amorphous-phase InGaZnO$_4$, O atom (bonded to 1 In, 2 Ga and 1 Zn; 2.92 Å from the defect) at an O vacancy holding two H (charge 0; as two H on metals; the missing O was bonded to 1 In, 1 Ga and 1 Zn; nearest metals Ga at 1.9 Å, Zn at 2.3 Å, In at 2.5 Å, Ga at 2.8 Å and Ga at 3.1 Å) by DFT-r2SCAN (remark: such values missed their lab check; a learned potential made the glass; includes a lasting rearrangement of the glass; the sign means little, as η is near 1) → ¹⁷O quadrupolar coupling constant C_Q 3.36 MHz, EFG asymmetry parameter η 0.90